Calculated properties

## AlBNSb [R3m], neutral V_Sb, 28-atom cell
DFT (PBEsol) results
density of electronic states g(E) within roughly 0.4 eV on either side of the Fermi level: 0.111 states/eV per atom

## fluorite-type TiH₂, neutral V_H, 48-atom cell, Ti-rich
r2SCAN+rVV10 results
remark: doubtful: it includes the strain energy of another functional's geometry
defect formation enthalpy ΔH_f: 0.0 eV

## ZrNbC₂ [R-3m]
SevenNet-l3i5 (machine-learned potential) results
V/N: 12 Å3/atom

## ordered ZnSe₀.₅S₀.₅ (100) surface [Pmn2₁], 3.9 Å film
PET-OMat-S+D3(BJ) (machine-learned potential) results
surface energy per unit area: 0.5 J m-2

## MnFeNi (110) surface [I4mm], 5.2 Å film
DFT (PBEsol) results
electron work function: 4.5 eV

## GeSiO4 [C2221], (110) surface, 5.1 Å film
DFT (PBE) results
EA: 4.2 eV

## KAsF6 [R-3], (11-20) surface, 11.1 Å film
HSE06@PBE results
calculated band gap: 8.0 eV

## Cd4SSeTe2 [R3m], neutral Cd vacancy (next to 1 S and 3 Se), 32-atom cell, from the pure elements
DFT (PBEsol) results
defect formation enthalpy ΔH_f: 2.9 eV

## PdNi₂ [P-3m1]
PET-OMat-S (machine-learned potential) results
V/N: 12 Å3/atom

## Y₂SSe₂ (11-20) surface [P-6m2], 6.6 Å film
DFT (PBE) results
valence band maximum below the vacuum level: 3.7 eV

## stishovite (SiO2) [P42/mnm], (110) surface, 14.8 Å film
DFT (PBEsol) results
surface energy per unit area: 1.4 J m-2
measured: SiO2 (phase not stated): mean surface energy 0.307 J/m² (silica)

## LaAlO₃ [Imma], neutral Hᵢ, 40-atom cell, from the pure elements
DFT (r2SCAN) results
remark: doubtful: it includes the strain energy of another functional's geometry
defect formation enthalpy ΔH_f: 3.7 eV